Simulation summary

crystal & system & functional & remark & result \\
\hline
a free-standing (111) film of 6 cation layers cut from monoclinic (P21/c) HfO2 & bare, doped with 1 Si for Hf per 49 Å² cell, dopants in the second cation layer & r2SCAN on r2SCAN+rVV10 geometries & the same calculation in r2SCAN+rVV10 missed its lab check & segregation energy from the film's middle (negative if favorable) -0.679 eV per Si \\
bare GaAs(110) surface & surface As atom (bonded to 2 Ga, and to O of the adsorbate; 0.1 Å above the adsorbate-free surface's top heavy atom) beside reacted H2O2 (split into H2O (on Ga) and O (on As and Ga)), coverage 0.74 per nm² & PBEsol ΔSCF on r2SCAN+rVV10 geometries & its lab check passed, but had no case like this; its calibration, in a metal, may not carry over; other products may be lower & core-level As 3d5/2 binding energy (from the vacuum level of the adsorbate-free surface, calibrated to one measured line) 46.24 eV \\
cubic gallium phosphide & pair made of Mg substituting for Ga and Cd substituting for Ga, charge -1, spin 1/2, about Cs symmetry, nucleus: Cd with 4 P at 2.48 to 2.52 Å, part of the defect, 2.52 Å from the atom with the most spin & PBEsol on HSE06 geometries & - & net spin on the atom (in its Voronoi cell) 0.036 electrons \\
amorphous In-Ga oxide (In:Ga = 1:2) & O atom (bonded to 2 In and 1 Ga at 1.81 to 2.15 Å), defect-free, quenched sample 6 & LAK on r2SCAN geometries & such values missed their lab check; a learned potential made the glass & quadrupole coupling C_Q of ¹⁷O -3.81 MHz \\